Crystal & Symmetry & Case & Theory & Calculated energy gap [eV] & experiment \\
\hline
cubic MgTiPtIr & F-43m & - & DFT (LDA) & 0.00 & - \\
monoclinic CoAgTe$_{4}$ & P2/m & - & hybrid DFT (HSE06) & 0.00 & - \\
triclinic PdAu$_{4}$Sn & P-1 & - & DFT (r2SCAN) & 0.00 & - \\
trigonal Al$_{8}$P$_{7}$As & P3m1 & in the unit cell of Ga$_{8}$P$_{7}$As & hybrid DFT (HSE06) & 2.35 & - \\
rhombohedral Al$_{2}$B$_{3}$N$_{5}$ & R3m & pressurized to 5 GPa & LAK & 3.76 & - \\
trigonal HfTiOS & P-3m1 & - & HISS & 0.00 & - \\
YSc2AlO6 & R3 & - & r²SCANh & 5.82 & - \\
tetragonal Y$_{2}$Hf$_{2}$Ru$_{3}$Ir & I4mm & - & OFR2 & 0.00 & - \\
CdPb2S3 & Immm & +1.6% biaxial strain in the (001) plane, other dimensions held & evGW0@r²SCAN & 1.30 & - \\
RbPtF6 & R-3m & - & DFT (r2SCAN) & 0.00 & - \\
CaTa2O6 & P4/mmm & on the lattice of SrTa2O6 & hybrid DFT (HSE06) & 3.47 & unstrained CaTa2O6 (phase not stated): band gap 4.0 eV \\
CsYCdBr6 & P312 & - & DFT (LDA) & 3.25 & - \\
tetragonal YPt$_{2}$Ag & I4/mmm & - & hybrid DFT (HSE06) & 0.00 & - \\
ZrTa5C6 & P-3m1 & - & WC & 0.00 & - \\
orthorhombic TiAlSi & Cmcm & in the unit cell of TiGaSi & hybrid DFT (HSE06) & 0.00 & - \\
trigonal AlCd & P-3m1 & superlattice with a 2 + 2 repeat & HSE12s & 0.00 & - \\
PbO & Imm2 & +1.6% biaxial strain in the (001) plane & B1WC & 2.05 & unstrained PbO (α-PbO litharge, tetragonal, P4/nmm): band gap 1.92 eV \\
tetragonal CsNbO$_{3}$ (cesium metaniobate) & P4mm & - & hybrid DFT (HSE06) & 3.07 & - \\
orthorhombic ZnCdTe$_{2}$ & Pmc2$_{1}$ & - & DFT (LDA) & 0.96 & - \\
orthorhombic ZnHgS$_{2}$ & Pmn2$_{1}$ & (001) plane strained biaxially by +0.75% & M06-2X & 3.93 & - \\
trigonal WSTe & P3m1 & - & hybrid DFT (HSE06) & 0.00 & - \\
tetragonal K$_{3}$RbSr$_{4}$Bi$_{4}$ & I4mm & - & hybrid DFT (HSE06) & 1.16 & - \\
orthorhombic InGa$_{4}$Sb$_{5}$ & Imm2 & - & HSEsol & 0.71 & - \\
tetragonal Al$_{2}$BP$_{3}$ & I-4m2 & applied [110]–[001] shear of +2.25% & DD-RSH-CAM & 1.68 & - \\